Calculated properties

(101)-oriented alpha-cristobalite SiO2 with a silanol number of 4.9 OH/nm2 (all single silanols), reaction Ga-O-H* + Ti(OMe)4 → Ga-O-Ti(OMe)3* + MeOH (next cycle's ligand exchange; following O-H* + GaMe3 → O-GaMe2* + CH4 and then O-GaMe2* + H2O → O-GaMe(OH)* + CH4 and then O-GaMe(OH)* + H2O → O-Ga(OH)2* + CH4; the grafted Ga is bonded to one O and one OH of the surface), A_cell = 1.63 nm²
functional: rev-vdW-DF2//r2SCAN+rVV10
remark: not checked against measurements; the reference surface relaxed to a lower form; the starting fragment isn't quite the equation's
E(separated products) − E(separated reactants): -0.05 eV
final-state energy with the by-product desorbed, referenced to the isolated reactants (best site found): -0.51 eV
relative energy of the adsorbed product state before desorption (separated reactants = 0): -1.14 eV
energy required to desorb the gaseous product: 1.09 eV

the reaction Hf(NH2)Cp2Cl* → Hf(NH2)Cp2* + Cl* on Hf/N-terminated HfN(100)
functional: RPBE//rev-vdW-DF2
remark: this method puts whole depositions too far uphill
Δ_rE for separately adsorbed species: -0.15 eV

HF(ads) → F(ads) + H(ads) on Al3Ti(110) (Al termination) with 15.0 F nm⁻² preadsorbed, slab cell with a surface area of 1.4 nm²
functional: RPBE//rev-vdW-DF2
remark: not checked against measurements; the surface itself rearranges; the layer rearranges into a lower form than its reference; the layer rearranges into a higher form than its reference, and a lower one may exist; an adsorbed state may be short-lived; the layer has a lower arrangement that the search missed; may include a further rebuilding of the surface
Δ_rE for separately adsorbed species: -1.11 eV

NH3* + F* → NH2* + HF* step on C54-structured TiSi2(131) with Si/Ti termination, Miller indices referred to axes a < b < c
functional: optB88-vdW//rev-vdW-DF2
remark: not checked against measurements
Δ_rE for separately adsorbed species: 1.60 eV

the reaction RuHF4* → RuF4* + H* on Al/Ru-terminated RuAl(110)
functional: RPBE//rev-vdW-DF2
remark: this method puts whole depositions too far uphill
Δ_rE for separately adsorbed species: -0.56 eV

*CHCHCHCCHCH + *O → *CHCHCCHCHC + *OH on Rh(100)
functional: rev-vdW-DF2
remark: not checked against measurements
Δ_rE for separately adsorbed species: -0.19 eV

the reaction Si2H6* → 2 SiH3* on Si-terminated tetragonal MoSi2(112) precovered with 19.4 Mo per nm², 1.24 nm² cell
functional: rev-vdW-DF2
remark: not checked against measurements; the surface itself rearranges; the layer rearranges into a lower form than its reference; an adsorbed state may be short-lived; it may split as it lands
Δ_rE for separately adsorbed species: -1.94 eV

4H-SiC(0001) with a monolayer of H (one on each outermost Si atom), etch step (*C)SiF3 + HF(g) + H2O(g) → *CH + H2O(g) + SiF4(g) (HF breaking the last Si-C back bond, with H2O as the proton's relay; once the site has reacted with 2 HF), A_cell = 0.98 nm²
functional: rev-vdW-DF2//r2SCAN+rVV10
remark: not checked against measurements; may include the relief of strain in an etched pit; on the hexagonally stacked one of this polytype's two terraces
E(separated products) − E(separated reactants): -2.97 eV
relative energy of the adsorbed product state (separated reactants = 0): -3.57 eV
total desorption energy of the two gaseous products: 0.60 eV

cyclo[C(CH3)(NCH3)N(CH3)SiH](ads) → cyclo[C(CH3)(NCH3)N(CH3)Si](ads) + H(ads) on Ni/Si-terminated NiSi(010), axes ordered b < a < c
functional: r2SCAN+rVV10//rev-vdW-DF2
remark: not checked against measurements; a bond is so stretched that an adsorbate may be little more than its pieces
Δ_rE for separately adsorbed species: -0.24 eV

CH2NH2* → CH2NH* + H* on the Al-terminated Ni2Al3(10-11) surface
functional: RPBE//rev-vdW-DF2
remark: not checked against measurements
Δ_rE for separately adsorbed species: -0.28 eV

*Co(CH2CHCH2)(CO)3 + *O → *Co(CO)3 + *CH2CHCH2O on Co(0001)
functional: optB88-vdW//rev-vdW-DF2
remark: this method puts whole depositions too far uphill; a ligand is bound by another atom than usual
Δ_rE for separately adsorbed species: 0.29 eV

CH3NH2* → CH2NH2* + H* on the Al-terminated NiAl(100) surface
functional: rev-vdW-DF2
remark: not checked against measurements
Δ_rE for separately adsorbed species: -0.57 eV

COOH(ads) → CO(ads) + OH(ads) on Ir(100)
functional: rev-vdW-DF2
remark: not checked against measurements
Δ_rE for separately adsorbed species: -0.66 eV

HfF2* → HfF* + F* on Si-terminated HfSi(210) (b < c < a)
functional: optB88-vdW//rev-vdW-DF2
remark: this method puts whole depositions too far uphill
Δ_rE for separately adsorbed species: 0.95 eV

*CH3CHOH → *CH2CHOH + *H over Pt(111)
functional: r2SCAN+rVV10//rev-vdW-DF2
remark: not checked against measurements
Δ_rE for separately adsorbed species: -0.30 eV

the reaction AlH(CH3)2I* → AlH(CH3)2* + I* on Al/Cu-terminated η2-CuAl(001) (axes b < c < a)
functional: RPBE//rev-vdW-DF2
remark: this method puts whole depositions too far uphill
Δ_rE for separately adsorbed species: -0.06 eV

dissociation of adsorbed HCHO into adsorbed HCO and H on O-precovered Mo(110) (10.7 O atoms per nm²), slab cell with a surface area of 1.12 nm²
functional: RPBE//rev-vdW-DF2
remark: not checked against measurements; the layer rearranges into a lower form than its reference; the layer has a lower arrangement that the search missed
Δ_rE for separately adsorbed species: -0.09 eV

hydrogen-covered germanium (111) surface, reaction CH3(g) + H* → CH4(g) (abstraction by a radical) at a surface Ge atom, in-plane supercell area 1.25 nm²
functional: HSE06-D3(BJ)//r2SCAN+rVV10 with a CCSD(T) cluster correction
remark: not checked against measurements; its electronic state is in doubt
energy change from separated reactants to products still adsorbed on the surface: -1.66 eV
ΔE_des of the gaseous product: 0.11 eV

fluorinated (-111) facet of m-HfO2 carrying 18.3 F per square nanometre, ligand transfer F* + AlCl3 → Cl* + AlFCl2, which hands Cl to a top Hf atom (originally bonded to 5 F and 3 O), 1.31 nm² slab cell
functional: HSE06-D3(BJ)//r2SCAN+rVV10
remark: not checked against measurements; other bonds change too; the starting site has a lower form; the surface is metastable, as it has a lower form
reaction energy from the most strongly bound state found to the separated products: 2.01 eV

the reaction SiI* → I* + Si* on Si-terminated Mo5Si3(110)
functional: r2SCAN+rVV10//rev-vdW-DF2
remark: not checked against measurements
Δ_rE for separately adsorbed species: -0.39 eV

surface reaction Si2H6* → SiH3SiH2* + H* on CsCl-type RuSi (110), Ru/Si-terminated, carrying 14.4 Si per nm² beforehand, slab cell with a surface area of 0.97 nm²
functional: r2SCAN+rVV10//rev-vdW-DF2
remark: not checked against measurements; the surface itself rearranges
Δ_rE for separately adsorbed species: -0.41 eV

Si0.5Ge0.5(100)-(2×1), with one F on each dimer atom, etch step (*Ge)GeF3 + F2(g) → *GeF + GeF4(g) (F2 breaking the last Ge-Ge back bond; once the site has reacted with 2 F2), 1.22 nm² cell
functional: HSE06-D3(BJ)//r2SCAN+rVV10
remark: not checked against measurements; one random arrangement of the alloy
E_rxn, isolated reactants to isolated products: -5.16 eV